Computed values

1. clean (0001) facet of Ru, reaction Et2S → C2H5S* + C2H5* (Et2S = diethyl sulfide), 1.01 nm² cell, gas at 10 Pa: transition-state theory on rev-vdW-DF2//r²SCAN+rVV10 (remark: this method missed its lab check on sticking probabilities; a lower path may exist; with estimated vibrations) log10[k(250 °C)/s⁻¹] for the adsorbed precursor state reacting 5.4
2. amorphous Al2O3 film surface with an areal OH density of 7.2/nm², reaction [C2H3O2]* + AlMe3 → Me* + [C2H3O2]AlMe2* (AlMe3 = trimethylaluminium) at a full inhibitor layer of acetic acid (bound by AcOH + OH* → C2H3O2* + H2O; 5.4 per nm²), less one molecule per cell,, 1.11 nm² cell, gas at 10 Pa: transition-state theory on rev-vdW-DF2//r²SCAN+rVV10 (remark: not checked against measurements; one patch of a glass that a learned potential made; the reference layer relaxed to a lower form; the slab has a lower form; with estimated vibrations) log10[k(250 °C)/s⁻¹] for the adsorbed precursor state reacting -4.7
3. bare TiN(100) slab, reaction HfCl4 → HfCl4* (between the inhibitors) at a full inhibitor layer of ethanol (bound by EtOH → C2H5O* + ½ H2; 6.7 per nm²), less one molecule per cell,, 1.78 nm² cell, gas at 10 Pa: transition-state theory on optB88-vdW//r²SCAN+rVV10 (remark: not checked against measurements; from a constrained structure, not a true saddle; the top may be a constrained point on the way into the layer; with estimated vibrations) log10[k(250 °C)/s⁻¹] for the adsorbed precursor state reacting 9.5
4. clean (110) facet of W, reaction Hf(NMe2)4 → Hf(NMe2)3* + NMe2* (Hf(NMe2)4 = tetrakis(dimethylamido)hafnium) at a full inhibitor layer of pyridine (bound by pyridine → C5H4N* + ½ H2; 4.7 per nm²), less one molecule per cell,, 1.48 nm² cell, gas at 10 Pa: transition-state theory on rev-vdW-DF2//r²SCAN+rVV10 (remark: not checked against measurements; the inhibitors move aside, over an unknown barrier; with estimated vibrations) log10[k(250 °C)/s⁻¹] for the adsorbed precursor state reacting -18.1
5. amorphous SiO2 film surface with an areal OH density of 4.1/nm², reaction O-[C3H9Si]* + HfCl4 → O-HfCl3* + [C3H9Si]Cl at a full inhibitor layer of (dimethylamino)trimethylsilane (bound by SiMe3(NMe2) + H* → SiC3H9* + C2H7N; 2.8 per nm²), 1.45 nm² cell, gas at 10 Pa: transition-state theory on optB88-vdW//r²SCAN+rVV10 (remark: not checked against measurements; one patch of a glass that a learned potential made; the slab has a lower form; with estimated vibrations) log10[k(250 °C)/s⁻¹] for the adsorbed precursor state reacting -2.4
6. Si(100)-(2×1) with two H per dimer, one on each dimer atom, reaction Hf(NEtMe)4 → Hf(NEtMe)3* + NEtMe* (opening one of the surface's Si-Si bonds; Hf(NEtMe)4 = tetrakis(ethylmethylamido)hafnium), 1.18 nm² cell, gas at 10 Pa: transition-state theory on rev-vdW-DF2//r²SCAN+rVV10 (remark: this method missed its lab check on sticking probabilities; crowded by its periodic images; with estimated vibrations) log10[k(250 °C)/s⁻¹] for the adsorbed precursor state reacting 0.2
7. amorphous HfO2 film surface with an areal OH density of 6.7/nm², reaction O-H* + HfI4 → O-HfI3* + HI at a full inhibitor layer of ethanol (bound by EtOH + OH* → C2H5O* + H2O; 5.9 per nm²), 1.19 nm² cell, gas at 10 Pa: transition-state theory on optB88-vdW//r²SCAN+rVV10 (remark: not checked against measurements; a lower path may exist; an unconfirmed saddle; one patch of a glass that a learned potential made; with estimated vibrations) log10[k(250 °C)/s⁻¹] for the adsorbed precursor state reacting 2.2
8. amorphous Si3N4 with 4.3 NH2 and 4.3 NH per 100 Å² of surface, reaction Mo(CO)6 → Mo(CO)5* + CO at a full inhibitor layer of CF3COOH (bound by CF3COOH + NH2* → C2O2F3* + NH3; 3.4 per nm²), less one molecule per cell,, 1.16 nm² cell, gas at 10 Pa: transition-state theory on ωB97M-V//r²SCAN+rVV10 (remark: not checked against measurements; its edge-sharing tetrahedra may be unusually reactive; one patch of a glass that a learned potential made; the slab has a lower form; with estimated vibrations) log10[k(250 °C)/s⁻¹] for the adsorbed precursor state reacting -1.6
9. hydroxylated m-ZrO2(-111) with 4.5 bridging OH/nm², reaction C3H9Si* + H2O → C3H10OSi + H* at a full inhibitor layer of (dimethylamino)trimethylsilane (bound by SiMe3(NMe2) + H* → SiC3H9* + C2H7N; 3.0 per nm²), 1.33 nm² cell, gas at 10 Pa: transition-state theory on optB88-vdW//r²SCAN+rVV10 (remark: r2SCAN+rVV10 missed its lab check on layers' densities and losses; a lower path may exist; with estimated vibrations) log10[k(250 °C)/s⁻¹] for the adsorbed precursor state reacting 0.6
10. Cu2O(100) with a bridging OH density of 5.6 nm⁻², as a model of the native oxide on Cu, reaction Hf(NMe2)4 → Hf(NMe2)3* + NMe2* (Hf(NMe2)4 = tetrakis(dimethylamido)hafnium) at a full inhibitor layer of 3-hexyne (bound by hexyne + H* → C6H11*; 2.8 per nm²), 1.43 nm² cell, gas at 10 Pa: transition-state theory on rev-vdW-DF2//r²SCAN+rVV10 (remark: not checked against measurements; a higher saddle may lie on the way; an unconfirmed saddle; with estimated vibrations) log10[k(250 °C)/s⁻¹] for the adsorbed precursor state reacting -14.8
11. clean (110) facet of Mo, reaction [C5H7O2]* + Ru(EtCp)2 → EtCp* + [C5H7O2]Ru(EtCp)* (Ru(EtCp)2 = bis(ethylcyclopentadienyl)ruthenium) at a full inhibitor layer of acetylacetone (enol) (bound by Hacac → C5H7O2* + ½ H2; 3.3 per nm²), less one molecule per cell,, 1.54 nm² cell, gas at 10 Pa: transition-state theory on rev-vdW-DF2//r²SCAN+rVV10 (remark: not checked against measurements; from a constrained structure, not a true saddle; the reference layer relaxed to a lower form; with estimated vibrations) log10[k(250 °C)/s⁻¹] for the adsorbed precursor state reacting -33.1